Simulation summary

Compound	Space group	Case	Method	Maximum phonon frequency at Γ (simulation cell) [cm^-1]
Cd3ZnTeSSe2	Pm	(1+1) SL	PBEsol	288.6
BaSrZrTiO6	Pm	(1+1) SL	MACE-MPA-0 (machine-learned potential)	739.8